According to r2SCAN meta-GGA, the PrPdHg5(112) surface (space group P4/mmm) has a specific surface energy of 0.62 J m-2.
At the r2SCAN meta-GGA level, the La2Ru3Ga9(110) surface (space group Cmcm) shows a specific surface energy of 1.37 J m-2.
According to r2SCAN meta-GGA, the ordered Ta0.875Nb0.125(114) surface (space group I4/mmm) has a specific surface energy of 2.53 J m-2.
According to r2SCAN meta-GGA, the Tl2PbBi(001) surface (space group P4mm) (alternative slab cut) has a specific surface energy of 0.29 J m-2.